Simulation summary

* [Pt(C₂H₆NO)(H₂O)₂]+ (solvent: water), square planar, singlet, ligand bound by 1 alcohol O and 1 amine N; ligand, in any protonation state: ethanolamine: ωB97M-V/SMD//B3LYP-D4 with no outer waters Wiberg bond index (WBI) of the Pt–O(alcohol) bond to the ligand 0.55, Pt–N(amino) WBI 0.52, smallest Wiberg bond order among the Pt–OH2 bonds 0.27, maximum Pt–OH₂ Wiberg bond index 0.28